DFT results

diamond cubic Si (Fd-3m), Fe on Si's site, charge +1, spin 3/2, about Cs symmetry, nucleus: Si with 3 Si at 2.35 Å and 1 Fe at 2.43 Å, 2.43 Å from the atom with the most spin; DD-PBE0 on HSE06 geometries (remark: not fully relaxed; may be spin-contaminated; not a gapped ground state in this method; sensitive to the k-mesh); N↑ − N↓ in the atom's Voronoi cell -0.155 electrons